TlNO₃ (No. 160)
functional: SevenNet-0 (machine-learned potential)
E_f: -0.64 eV atom⁻¹
expt.: TlNO3 (orthorhombic, Pnma): formation enthalpy = -242 kJ/mol, or -0.502 eV/atom (298 K)

Tl₂MgF₄ (No. 139)
functional: PET-MAD-S 1.6 (machine-learned potential)
E_f: -2.77 eV atom⁻¹

Hg₄SSe₃ (No. 8)
functional: MACE-MPA-0 (machine-learned potential)
E_f: -0.19 eV atom⁻¹

NbTa₂Mo₅ (No. 139)
functional: DFT-LDA
remark: doubtful: it includes the strain energy of another functional's geometry
E_f: -0.13 eV atom⁻¹

TiZrSnSe₆ (No. 146)
functional: PET-OMat-S (machine-learned potential)
remark: doubtful: it includes the strain energy of another functional's geometry
E_f: -0.86 eV atom⁻¹

BaY (No. 59)
functional: r2SCAN meta-GGA
E_f: 0.26 eV atom⁻¹

TaV₃CN (No. 44)
functional: r2SCAN+SOC
E_f: -0.70 eV atom⁻¹

CsNaAuBi (No. 40)
functional: DFT (PBEsol)
E_f: -0.32 eV atom⁻¹

WVC₂ (No. 38)
functional: MS-PBEl
remark: doubtful: it includes the strain energy of another functional's geometry
E_f: -0.09 eV atom⁻¹

LiTiPtIn (No. 216)
functional: DFT-LDA
E_f: -0.72 eV atom⁻¹

CdZn₄Se₃Te₂ (No. 160)
functional: HSE06 hybrid DFT
remark: doubtful: it includes the strain energy of another functional's geometry
E_f: -0.70 eV atom⁻¹

WC (No. 63)
functional: PET-MAD-S 1.6 (machine-learned potential)
E_f: 0.37 eV atom⁻¹
expt.: WC (P-6m2): formation enthalpy = -40.166 kJ/mol (298 K)

V3N (P6322)
functional: DFT-LDA
E_f: -0.89 eV atom⁻¹

Ti₂W₂C₃ (No. 12)
functional: OFR2
remark: doubtful: it includes the strain energy of another functional's geometry
E_f: -0.63 eV atom⁻¹

HfZrCSe (P-6m2)
functional: DFT (PBEsol)
E_f: -1.29 eV atom⁻¹

MgIn₂GeN₄ (No. 121)
functional: DFT-LDA
remark: doubtful: it includes the strain energy of another functional's geometry
E_f: -0.49 eV atom⁻¹

BiInS₃ (No. 11)
functional: DFT (PBEsol)
E_f: -0.48 eV atom⁻¹

CsTlHgS₂ (No. 13)
functional: N12
E_f: -0.48 eV atom⁻¹

LuGaAl₂Se₆ (No. 160)
functional: MACE-MPA-0+D3(BJ) (machine-learned potential)
E_f: -0.99 eV atom⁻¹

PbGe₅Si₂ (No. 25)
functional: r2SCAN-L
remark: doubtful: it includes the strain energy of another functional's geometry
E_f: 0.13 eV atom⁻¹

Na₂GeClBr₃ (No. 71)
functional: r2SCAN meta-GGA
E_f: -1.29 eV atom⁻¹

Ba₂AlIn₃Se₄Te₄ (No. 6)
functional: DFT (PBEsol)
E_f: -0.91 eV atom⁻¹

hexagonal Pt₂Si
functional: DFT-LDA
remark: doubtful: it includes the strain energy of another functional's geometry
E_f: -0.65 eV atom⁻¹
expt.: Pt2Si (I4/mmm): formation enthalpy = -213 kJ/mol (298 K)

PdCu₂Sn₂ (No. 187)
functional: HSE06 hybrid DFT
remark: doubtful: it includes the strain energy of another functional's geometry
E_f: -0.22 eV atom⁻¹

Ca₂AlSi₃ (No. 44)
functional: BEEF-vdW
E_f: -0.34 eV atom⁻¹

Sc₆CuAuIn₄ (No. 139)
functional: DFT (PBEsol)
E_f: -0.52 eV atom⁻¹

Sr₂In₂O₅ (No. 123)
functional: AM05
E_f: -2.06 eV atom⁻¹

MgSc₄Zr (No. 123)
functional: TPSS
remark: doubtful: it includes the strain energy of another functional's geometry
E_f: 0.01 eV atom⁻¹

MgHfPd (No. 129)
functional: HSE06 hybrid DFT
E_f: -0.62 eV atom⁻¹

La2CdO2 (I4/mmm)
functional: r2SCAN meta-GGA
E_f: -2.57 eV atom⁻¹

NbRu₂In (No. 225)
functional: HSE06 hybrid DFT
remark: doubtful: it includes the strain energy of another functional's geometry
E_f: -0.51 eV atom⁻¹

Pd₉AgAu₂ (No. 164)
functional: PET-OMat-S (machine-learned potential)
E_f: -0.06 eV atom⁻¹